{"compound": "a shorted capacitor of wurtzite Al0.67Sc0.33N (0001) between Ti-ended TiN(111) electrodes", "system": "8 cation planes thick, ordered alloy with zigzag chains of the rarer cation, rock-salt TiN strained to fit the film, abrupt single-domain model, with Mo in place of the metal of the electrode's first plane at its top interface, polarized toward the top interface", "method": "PBEsol on r2SCAN+rVV10 geometries", "remark": "not checked against measurements; the electrode is strained by up to 5.6%", "through-thickness electric field in the film (positive along P, negative against it) [MV/cm]": 5.1}
{"compound": "the gas-phase dissociation BBr3(NHMe2) → BBr2(NHMe2) + Br", "method": "CCSD(T)//ωB97X-D3(BJ)", "remark": "not checked against measurements", "dissociation energy at 0 K [eV]": 4.11}
{"compound": "wurtzite AlN", "space_group": "P63mc", "system": "W on Al's site, charge +2, spin 1/2, about Cs symmetry, nucleus: Al with 4 N at 1.85 to 1.99 Å, 3.05 Å from the atom with the most spin, mean of 2 alike", "method": "DD-PBE0 on HSE06 geometries", "remark": "the isotropic part lacks core polarization", "²⁷Al isotropic hyperfine coupling constant [MHz]": 7.67, "²⁷Al anisotropic hyperfine constant b (A∥ = a + 2b) [MHz]": 0.68}
{"compound": "the third intermediate in the aqueous cleavage of the Si-O bond of SiF3-OSi(OH)F2 (a cluster model of SiO2) by water (helped by H3PO4)", "system": "3 further explicit waters, etchant at 1 mol/L, associative path; at this point: adduct", "method": "ωB97M-V/SMD//B3LYP-D4", "Wiberg index of the scissile Si–O bond to the leaving group": 0.33, "IAO atomic charge at the Si centre [e]": 2.04, "IAO charge on the leaving O [e]": -0.88}
{"compound": "amorphous In-Ga oxide (In:Ga = 1:1)", "system": "H atom (of a hydroxyl; nearest O at 0.987 and 1.76 Å; its O has Ga at 1.92 Å (which has 4 O), In at 2.15 Å (4 O)) at an O vacancy holding two H (charge +2; as one H on metal and a hydroxyl; the missing O was bonded to 3 In and 1 Ga; nearest metals In at 2.0 Å, In at 2.2 Å, Ga at 2.4 Å, In at 2.8 Å and In at 3.8 Å)", "method": "LAK on r2SCAN geometries", "remark": "such values missed their lab check, which had only other elements; a learned potential made the glass", "C_Q(²H) [MHz]": 0.221, "quadrupolar asymmetry": 0.12}
{"compound": "SnH2(CH3)2 + AlH3 → SnH3(CH3) + AlH2(CH3) (gas-phase ligand exchange)", "method": "ωB97X-D3(BJ)", "entropy of the singlet transition state relative to the separated reactants at 298 K and 1 bar [J/(mol K)]": -152.6, "ZPE correction to the singlet barrier height measured from the isolated reactants [kJ mol⁻¹]": 11.2}
{"compound": "Ge (germanium)", "system": "defect pair of a substitutional aluminum impurity and a substitutional aluminum impurity, total magnetic moment 1 μB for q = -1 and 0 μB for q = -2", "method": "DD-r2SCAN", "remark": "the pair isn't bound at some charges; such values missed their lab check", "vertical emission energy for radiative electron capture at charge state -1 [eV]": 0.25, "vertical photoionisation energy for hole release from charge state -1 [eV]": 0.45}
{"compound": "zinc-blende SiGe", "system": "interstitial manganese atom, an ordered alloy, charge +1, spin 2, about C3v symmetry, nucleus: Ge with 4 Si at 2.40 Å, 4.8 Å from the atom with the most spin", "method": "PBEsol on HSE06 geometries", "∫(ρ↑ − ρ↓) dV over the atom's Voronoi cell [electrons]": 0.004}
{"compound": "initially bare 4H-SiC(11-20) after adsorption of 22.4 H per nm²", "system": "reaction 1/2 H2(g) → H(surface), A = 1.07 nm² per surface cell", "method": "rev-vdW-DF2//r2SCAN+rVV10", "remark": "r2SCAN+rVV10 missed its lab check on metals; a rebuilt layer, which a real surface needn't reach", "ΔEr averaged over coverage from 0 to this value [eV]": -0.76, "mean ΔE_rxn from 18.7 nm⁻² up to this coverage [eV]": 0.11}
{"compound": "clean Co(0001)", "system": "ordered monolayer of the sulfonic acid C10H5F17O3S (R-SO3H → RSO3* + ½ H2, R = 1H,1H,2H,2H-perfluorodecyl), coverage 3.81 molecules nm⁻², 2 per surface cell", "method": "optB88-vdW on rev-vdW-DF2 geometries", "remark": "not checked against measurements", "energy change per molecule on reaction of the gas with the uncoated surface (negative if energy is released) [eV]": -2.65}
{"compound": "the reaction Si3H8* → SiH3SiHSiH3* + H* on Si-terminated Mo3Si(110) precovered with 7.4 Br per nm²", "system": "1.35 nm² cell", "method": "optB88-vdW//rev-vdW-DF2", "remark": "the same calculation in rev-vdW-DF2 missed its lab check on clean surfaces' barriers; it may split as it lands; the saddle has no imaginary mode on a rigid slab", "ETS − EIS, with the adsorbed reactant as initial state [eV]": 1.28}
{"compound": "α-cristobalite SiO2(101) with 4.9 single silanols per nm²", "system": "reaction O-SiH2(NHtBu)* + NH2 → O-SiH(NHtBu)* + NH3 (hydrogen abstraction by a radical; following O-H* + SiH2(NHtBu)2 → O-SiH2(NHtBu)* + tBuNH2; the grafted Si is bonded to one O of the surface), 1.63 nm² cell", "method": "transition-state theory on r2SCAN+rVV10", "remark": "not checked against measurements; depends by tenths of an eV on whether the radical is hydrogen-bonded; depends on whether the radical takes a hydrogen bond", "log10(k/s⁻¹) from the adsorbed state at 300 °C": 10.0, "log10(k/s⁻¹) from the adsorbed state at 400 °C": 10.5}